Computed values

* gas-phase conversion of NbF5 to Nb(CH3CH2O)F4 via protonolysis by CH3CH2OH with release of HF: ωB97X-D3(BJ) entropy of the singlet transition state relative to the separated reactants at 298 K and 1 bar -166.6 J/(mol K), ΔZPVE from the separated reactants to the singlet TS -2.9 kJ mol⁻¹